bare tetragonal SrTiO3(001), SrO-ended, ordered monolayer of the thiol C18H38S (R-SH → RS* + H*, R = octadecyl, H* on a surface anion), 4.95 molecules per nm², 3 per cell by rev-vdW-DF2 (remark: this kind of calculation missed its lab check; such changes were mostly too negative; protons moved, so the layer isn't quite the equation's product) → WF shift vs. uncoated substrate (flat-band vacuum-level step) 1.89 eV